DFT results

La₆GeTe₃S₂ (space group #12)
functional: HSE12s+SOC
calculated band gap: 0.00 eV

TiAg (space group I41/amd)
functional: PBEsol
energy relative to the P4/mmm structure: 52.41 meV/atom
Poisson's ratio (Hill average): 0.330
longitudinal speed of sound in a polycrystal: 4.843 km/s
transverse speed of sound in a polycrystal: 2.440 km/s
elastic Debye temperature: 319.4 K